First-principles data

rhombohedral In3ScO6 (R3) / DFT (LDA) (remark: doubtful: it includes the strain energy of another functional's geometry) / formation energy from the elements -2.34 eV atom⁻¹
monoclinic Al8Se5S3 (Cm) / r2SCAN+D3(BJ) / formation energy from the elements -0.90 eV atom⁻¹
rhombohedral Na2HfMoO6 (R3) / SCAN (remark: doubtful: it includes the strain energy of another functional's geometry) / formation energy from the elements -2.70 eV atom⁻¹
tetragonal HgBa2Ca2Pd3O8 (P4/mmm) / DFT-PBEsol / formation energy from the elements -1.67 eV atom⁻¹
rhombohedral manganese orthotellurate (R-3) / DFT-PBE (remark: not the ground state) / formation energy from the elements -1.29 eV atom⁻¹
orthorhombic Ge2SbNbO6 (Amm2) / DFT-PBE (remark: doubtful: it includes the strain energy of another functional's geometry) / formation energy from the elements -1.47 eV atom⁻¹
tetragonal Zn3S2Se (I-4m2) / DFT-PBEsol / formation energy from the elements -0.76 eV atom⁻¹
trigonal PbGe15 (P3m1) / DFT-r2SCAN / formation energy from the elements 0.08 eV atom⁻¹